{"formula": "Na4InBr5", "sg": "I4/m", "case": "(100) facet, film thickness 19.2 Å", "xc": "DFT-HSE06", "CBM depth below vacuum [eV]": 1.68}
{"formula": "Pt3S2Se4", "case": "two-dimensional structure", "xc": "DFT-r2SCAN", "CBM depth below vacuum [eV]": 4.43}
{"formula": "MgLuAlO4", "sg": "R3m", "case": "(11-20) facet, film thickness 8.4 Å", "xc": "r²SCAN+D3(BJ)", "CBM depth below vacuum [eV]": 1.67}
{"formula": "Pb2CdSeTe2", "sg": "Imm2", "case": "(010) facet, film thickness 12.4 Å", "xc": "DFT-HSE06", "CBM depth below vacuum [eV]": 3.91}
{"formula": "ordered In0.5Ga0.5S", "sg": "P63mc", "case": "two-dimensional structure, 3L", "xc": "PBEsol+D3(BJ)", "remark": "doubtful", "CBM depth below vacuum [eV]": 5.29}
{"formula": "SrCaSb", "sg": "I4/mmm", "case": "(100) facet, film thickness 4.8 Å", "xc": "TASK", "CBM depth below vacuum [eV]": 1.39}
{"formula": "Ca2CdAs2", "sg": "Cmc21", "case": "(110) facet, film thickness 12.4 Å", "xc": "DFT-HSE06", "CBM depth below vacuum [eV]": 2.32}
{"formula": "NaGaO2", "case": "(010) film, about 7 Å thick", "xc": "DFT-HSE06", "CBM depth below vacuum [eV]": 2.86}
{"formula": "Ca2BiF", "sg": "P21/c", "case": "(110) surface, 10.6 Å film", "xc": "DFT-r2SCAN", "CBM depth below vacuum [eV]": 2.81}
{"formula": "MgPb2S2Se", "sg": "P3m1", "case": "(11-20) facet, film thickness 6.1 Å", "xc": "DFT-PBEsol", "CBM depth below vacuum [eV]": 4.01}
{"formula": "Sr3Al2O6 (tristrontium aluminate)", "sg": "I4/mmm", "case": "(101) facet, film thickness 11.0 Å", "xc": "DFT-r2SCAN", "CBM depth below vacuum [eV]": 1.77}
{"formula": "Cs2BaSn2S4", "sg": "C2/m", "case": "(010) facet, film thickness 6.2 Å", "xc": "DFT-r2SCAN", "CBM depth below vacuum [eV]": 2.13}